perovskite CaTiO3 with 1 Ca for Ti and 1 O vacancy in 8 formula units, lowest arrangement found, stress-free; r2SCAN+rVV10 (remark: not checked against measurements); energy relative to 0.875 perovskite CaTiO3 + 0.25 rock-salt CaO 339.8 meV per formula unit